First-principles data

At the HSE06 level, wurtzite AlN with Ge on 6.25% of the cation sites and compensating vacancies on 2.08% of the cation sites (stress-free, one quasi-random Al44Ge3N48 cell) (remark: the same calculation in r2SCAN+rVV10 missed its lab check) shows a k_t² of 7.3 %.
At the PBEsol level, AlN (wurtzite), Zn content 8.33% and Ti content 8.33% of cation sites (relaxed lattice parameters and positions (zero stress), one Al40Zn4Ti4N48 SQS, no configurational averaging) (remark: the same calculation in r2SCAN+rVV10 missed its lab check) shows a k_t² of 9.2 %.
According to HSE06, wurtzite AlN with Mg on 4.17% of the cation sites and Ti on 4.17% of the cation sites (stress-free, one quasi-random Al44Mg2Ti2N48 cell) (remark: the same calculation in r2SCAN+rVV10 missed its lab check) has a k_t² of 8.0 %.
According to LDA, GaN (wurtzite), Ca content 16.7% and Si content 16.7% of cation sites (relaxed lattice parameters and positions (zero stress), one Ga32Ca8Si8N48 SQS, no configurational averaging) (remark: not checked against measurements; functionals disagree widely) has a k_t² of 2.5 %.
At the r2SCAN level, La-doped wurtzite AlN with La on 16.7% of cation sites ((0001) film, in-plane biaxial strain +1%, a single quasi-random Al40La8N48 configuration) (remark: the same calculation in r2SCAN+rVV10 missed its lab check) shows a k_t² of 4.5 %.
According to r2SCAN+rVV10, wurtzite GaN with La on 16.7% of the cation sites ((0001) film at +3% biaxial strain, one quasi-random Ga40La8N48 cell) (remark: not checked against measurements) has a k_t² of 4.5 %.
According to PBEsol, wurtzite-structure Zn0.67Mg0.33O with 2.08% cation-site occupancy by titanium and 2.08% charge-compensating metal-site vacancies (relaxed lattice parameters and positions (zero stress), one Zn30Mg16TiO48 SQS, no configurational averaging) (remark: not checked against measurements) has a k_t² of 12.6 %.
At the LDA level, In-doped wurtzite GaN with In on 33.3% of cation sites ((0001) film, in-plane biaxial strain -1%, a single quasi-random Ga32In16N48 configuration) (remark: not checked against measurements) shows a k_t² of 1.9 %.
At the LDA level, GaN (wurtzite), Mg content 4.17% and Ta content 2.08% of cation sites (relaxed lattice parameters and positions (zero stress), one Ga45Mg2TaN48 SQS, no configurational averaging) (remark: not checked against measurements) shows a k_t² of 2.1 %.
At the r2SCAN+rVV10 level, wurtzite GaN with Sc on 25% of the cation sites, with the dopants confined to every second basal plane (stress-free, Ga36Sc12N48 cell) (remark: not checked against measurements) shows a k_t² of 4.4 %.
At the PBEsol level, Al0.67Sc0.33N (wurtzite), Ca content 4.17% and Ti content 4.17% of cation sites (relaxed lattice parameters and positions (zero stress), one Al28Sc16Ti2Ca2N48 SQS, no configurational averaging) (remark: the same calculation in r2SCAN+rVV10 missed its lab check) shows a k_t² of 26.2 %.
According to r2SCAN, Y-doped wurtzite AlN with Y on 8.33% of cation sites ((0001) film, in-plane biaxial strain 0%, a single quasi-random Al44Y4N48 configuration) (remark: the same calculation in r2SCAN+rVV10 missed its lab check) has a k_t² of 8.4 %.
According to r2SCAN, wurtzite ZnO with Be on 8.33% of the cation sites ((0001) film at -3% biaxial strain, one quasi-random Zn44Be4O48 cell) (remark: not checked against measurements) has a k_t² of 3.2 %.
According to PBEsol, Si,C-codoped wurtzite Al0.75Sc0.25N with 8.33% of the cation sites occupied by Si and 8.33% of the anion sites by C (relaxed lattice parameters and positions (zero stress), one Al32Sc12Si4C4N44 SQS, no configurational averaging) (remark: the same calculation in r2SCAN+rVV10 missed its lab check) has a k_t² of 19.6 %.
At the HSE06 level, Hf,C-codoped wurtzite AlN with 4.17% of the cation sites occupied by Hf and 4.17% of the anion sites by C (relaxed lattice parameters and positions (zero stress), one Al46Hf2C2N46 SQS, no configurational averaging) (remark: the same calculation in r2SCAN+rVV10 missed its lab check) shows a k_t² of 9.9 %.
At the LDA level, B-doped wurtzite AlN with B on 2.08% of cation sites (relaxed lattice parameters and positions (zero stress), one Al47BN48 SQS, no configurational averaging) (remark: the same calculation in r2SCAN+rVV10 missed its lab check) shows a k_t² of 7.8 %.
According to PBEsol, Lu-doped wurtzite Al0.67Sc0.33N with Lu on 2.08% of cation sites (relaxed lattice parameters and positions (zero stress), one Al31Sc16LuN48 SQS, no configurational averaging) (remark: the same calculation in r2SCAN+rVV10 missed its lab check) has a k_t² of 25.1 %.
According to HSE06, Gd-doped wurtzite GaN with Gd on 16.7% of cation sites (relaxed lattice parameters and positions (zero stress), one Ga40Gd8N48 SQS, no configurational averaging) (remark: not checked against measurements) has a k_t² of 4.3 %.
At the r2SCAN level, In-doped wurtzite Al0.67Sc0.33N with In on 4.17% of cation sites (relaxed lattice parameters and positions (zero stress), one Al30Sc16In2N48 SQS, no configurational averaging) (remark: the same calculation in r2SCAN+rVV10 missed its lab check) shows a k_t² of 18.8 %.
According to HSE06, Be-doped wurtzite ZnO with Be on 4.17% of cation sites (relaxed lattice parameters and positions (zero stress), one Zn46Be2O48 SQS, no configurational averaging) (remark: not checked against measurements) has a k_t² of 6.7 %.
At the r2SCAN+rVV10 level, AlN (wurtzite), Ca content 12.5% and Ge content 12.5% of cation sites (relaxed lattice parameters and positions (zero stress), one Al36Ca6Ge6N48 SQS, no configurational averaging) (remark: this method missed its lab check) shows a k_t² of 6.2 %.
At the r2SCAN level, wurtzite AlN with Ga on 4.17% of the cation sites and Y on 4.17% of the cation sites (stress-free, one quasi-random Al44Ga2Y2N48 cell) (remark: the same calculation in r2SCAN+rVV10 missed its lab check) shows a k_t² of 6.8 %.
According to r2SCAN, B4-type AlN with 25% of its cation sites occupied by Y, columnar dopant ordering along the c axis (Al36Y12N48 cell at its equilibrium lattice parameters) (remark: the same calculation in r2SCAN+rVV10 missed its lab check) has a k_t² of 9.4 %.
At the r2SCAN+rVV10 level, wurtzite AlN with Y on 8.33% of the cation sites (stress-free, one quasi-random Al44Y4N48 cell) (remark: this method missed its lab check) shows a k_t² of 8.9 %.